MACE-MPA-0 (machine-learned potential) predicts that orthorhombic ordered In0.25Al0.75P0.5Sb0.5 (Cmm2, orthorhombic) has an atomic volume of 26.2 Å^3/atom.

optB86b-vdW predicts that Fe6CN2 (P-31m) (at 15 GPa) has a density of states within about 0.2 eV of the Fermi energy of 1.089 states/eV per atom, a spin polarization ratio near the Fermi energy of -42.07 % and a highest spin moment of any atom of 1.225 μB.

r2SCAN meta-GGA gives orthorhombic ordered K0.5Li0.5NbO3 (Amm2, orthorhombic) an atomic volume of 12.7 Å^3/atom.

DFT-LDA predicts that Si2H6O2S (Cmcm) has a computed minimum direct band gap of 3.399 eV.